Simulation summary

Formula  Space group  Case  Method  Remark  Result
amorphous oxide with a metal composition of In:Ga:Zn = 1:3:2  -  O atom (bonded to 2 In, 1 Ga and 1 Zn; 3.40 Å from the defect) at an O vacancy (charge 0; the missing O was bonded to 1 In and 2 Zn; nearest metals Zn at 1.8 Å, In at 1.8 Å, Zn at 1.8 Å, In at 3.4 Å and In at 3.4 Å)  LAK on r2SCAN geometries  such values missed their lab check; a learned potential made the glass  C_Q (e²qQ/h) of ¹⁷O -2.32 MHz
gallium nitride (GaN)  -  In–Li defect pair (InGa–LiGa), charge 0, spin 1, about C1 symmetry, nucleus: In with 4 N at 2.09 to 2.12 Å, part of the defect, 3.81 Å from the atom with the most spin  HSE06  the isotropic part lacks core polarization  ¹¹⁵In hyperfine A-tensor eigenvalue with the smallest absolute value -10.6 MHz; intermediate-magnitude principal value of the ¹¹⁵In hyperfine tensor -16.1 MHz; ¹¹⁵In hyperfine A-tensor eigenvalue with the largest absolute value -16.4 MHz
amorphous In-Zn-O with In:Zn = 1:5  -  O atom (neighbours Zn at 1.84 Å (which has 3 O), Zn at 1.96 Å (4 O), Zn at 1.96 Å (4 O), Zn at 2.21 Å (5 O)), defect-free, quenched sample 6, 1 eV broadening, energy scale calibrated to ZnO's measured peak  r2SCAN with half a core hole  not checked against measurements; a learned potential made the glass  O K-edge absorption intensity at the top of peak 1 of 2 (as a cross section) 1.07 Mb; σ_abs at O K-edge peak 2 of 2 0.70 Mb
monoclinic ZrO2  P21/c  Zr-site Tc (TcZr), charge -1, spin 1, about C1 symmetry, nucleus: O with 3 Zr at 2.09 to 2.16 Å, 2.71 Å from the atom with the most spin  HSE06  -  ¹⁷O principal hyperfine coupling constant (smallest in magnitude) -10.2 MHz; ¹⁷O HFC principal value Aii (second largest in magnitude) -10.7 MHz; largest-magnitude principal value of the ¹⁷O hyperfine tensor -18.3 MHz; core contribution to the ¹⁷O Fermi contact term 1.87 MHz
SiH2Cl2* ⟶ SiHCl2* + H* on a 8.9 nm⁻² Cl-precovered, Si-terminated IrSi(011) surface (b < a < c)  -  1.57 nm² cell  harmonic transition-state theory on r2SCAN+rVV10//rev-vdW-DF2  the same calculation in rev-vdW-DF2 missed its lab check on clean surfaces' barriers  log₁₀ of the forward rate constant kf (s⁻¹) at 200 °C 3.1; log₁₀ of the forward rate constant kf (s⁻¹) at 300 °C 4.5; log₁₀ of the forward rate constant kf (s⁻¹) at 400 °C 5.5; decadic logarithm of the reactive sticking coefficient at 300 °C in the absence of blocking by the layer -8.5
β-Si3N4  -  C–Mg defect pair (CN–MgSi), charge 0, spin 1/2, on the N site with 3 Si at a mean 1.73 Å, about C1 symmetry, nucleus: N with 3 Si at 1.73 to 1.74 Å, 2.75 Å from the atom with the most spin  r2SCAN on HSE06 geometries  in a test radical the isotropic part was over 25% off the all-electron value  ¹⁴N Fermi contact hyperfine constant 10.9 MHz; ¹⁴N anisotropic hyperfine constant b (A∥ = a + 2b) 3.16 MHz
aluminum arsenide (AlAs)  -  C–Te defect pair (CAs–TeAs), charge 0, Cs symmetry, local vibrational mode: the 8th highest of 13 found about its light atoms, mostly of atoms other than the defect's C, in a phonon gap  r²SCAN  further local modes may be missing  fraction of the mode's kinetic energy on an Al atom 2.03 Å from the defect's C (largest fraction among 3 such atoms) 0.29; fractional contribution to the mode's kinetic energy from the 2nd largest contributor of 3 aluminum atoms 2.03 Å from the defect's carbon 0.16; squared amplitude of the normalized mass-weighted eigenvector on a nearby Al atom (larger value of 2 such atoms) 0.08; mode kinetic energy fraction on Al at 2.03 Å from the defect C atom (3rd highest value among 3 such neighbors) 0.04; mode kinetic energy fraction on Al at 2.00 Å from the defect's C 0.03; fractional contribution of a nearby aluminum atom to the kinetic energy of the mode (lesser of 2 such contributions) 0.02
stibnite Sb2S3  Pnma  Sb-site Sr (SrSb), on the 4c site with 6 S neighbours at a mean 2.84 Å  DD-RSH-CAM  -  nearest-neighbour distance dNN of Sr (neighbour: S), charge +1 2.91 angstrom; Δr(Sr) from the lattice site, q = +1 0.75 angstrom; nearest-neighbour distance dNN of Sr (neighbour: S), charge -1 2.96 angstrom; Δr(Sr) from the lattice site, q = -1 0.52 angstrom
surface reaction CHOH_ads → CH_ads + OH_ads over Ir(100)  -  -  r2SCAN+rVV10//rev-vdW-DF2  the same calculation in rev-vdW-DF2 missed its lab check  activation energy from the adsorbed reactant 0.36 eV
amorphous In-Zn-O with In:Zn = 5:1  -  O atom (bonded to 3 In and 1 Zn; 2.94 Å from the defect) at interstitial H (charge +1; as a hydroxyl; nearest metals In at 2.6 Å, In at 2.8 Å, In at 2.9 Å, In at 2.9 Å and In at 3.1 Å)  LAK on r2SCAN geometries  such values missed their lab check; a learned potential made the glass  C_Q (e²qQ/h) of ¹⁷O 2.74 MHz
otherwise H-covered 4H-SiC(000-1) with bilayer steps  -  reaction BH2* → BH* + H* (decomposition of an adsorbed fragment; the group's H moves to a surface Si atom that is two bonds from its site) at two neighbouring atoms of a step's edge (Si-BH2 and bare Si), 2.62 nm² cell  transition-state theory on HSE06-D3(BJ)//r2SCAN+rVV10  r2SCAN+rVV10 missed its lab check on barriers; a higher saddle may lie on the way  log10 of the rate coefficient for crossing the barrier, in s⁻¹, at 1100 °C 10.5; log10 of the rate coefficient for crossing the barrier, in s⁻¹, at 1350 °C 10.8; log10 of the rate coefficient for crossing the barrier, in s⁻¹, at 1600 °C 11.1
monoclinic HfO2  P21/c  C–Y defect pair (CO–YHf), charge +2, at a 3-fold site of O, C1 symmetry, local vibrational mode: the highest of 2, mainly a stretch of O-C  HSE06 at r2SCAN's lattice  its lab check passed, but had no case like this  harmonic vibrational frequency 1126 1/cm
TiSi2O6 glass  -  reaction Si-O + H2O → Si-OH + H-O of one molecule with one Si-O bond, at one 1.61 Å bond picked as typical, with the attacked Si bonded to 4 O, and the leaving O to 2 Si at an angle of 134° to the bond  transition-state theory on r2SCAN+rVV10  not checked against measurements; a learned potential made the glass; other bonds change too; may be several orders of magnitude too high; the search is unsure in glasses with a metal; includes the molecule's move from another atom, where it may react more easily; rough, as the saddle's unstable mode wasn't resolved; the attacked bond doesn't fully break; no tunnelling or back reaction  log10 of the rate constant in s⁻¹ from the pre-reaction complex at 25 °C -22.9
initially clean Cu2O(111) with 7.3 adsorbed HBr molecules per nm²  -  1.24 nm² cell  r2SCAN+rVV10  a rebuilt layer, which a real surface needn't reach  Q_Bader (mean) of added Br bound to 2 Cu -0.51 e; mean length of the Br-Cu bonds formed by added Br with Cu coordination number 2 2.369 angstrom
amorphous In-Ga-Zn oxide (In:Ga:Zn = 2:1:2)  -  O atom (bonded to 3 In; 3.87 Å from the defect) at an O vacancy with one H 3.5 Å away (charge -1; as H on metal; the missing O was bonded to 1 In, 1 Ga and 1 Zn; the metals nearest to the vacant site are Zn at 1.7 Å, In at 1.9 Å, In at 2.4 Å, Zn at 3.3 Å and In at 3.4 Å)  r²SCAN  not checked against measurements; a learned potential made the glass; it may ionize in a larger cell; metals trap two of the electrons, and in HSE06 such forms are almost never as stable as charge +1; without the cell's charged background, about 0.2 eV higher per unit of positive charge; with the core hole its sign may differ  initial-state ΔBE(O 1s) vs. the O mean in the defect-free film -0.47 eV; defect-induced initial-state shift in the O 1s binding energy of the same atom -0.14 eV
CaTiO3-based perovskite alloy with 6 Ba on the Ca sublattice and 6 Hf on the Ti sublattice per 8 formula units  -  one quasi-random cell, stress-free, space group P1, pseudocubic axes a ≤ b ≤ c  r2SCAN+rVV10  not checked against measurements  length of lattice vector a 4.083 angstrom; b-axis lattice constant 4.088 angstrom; lattice parameter c 4.116 angstrom; cell volume per formula unit 68.71 Å^3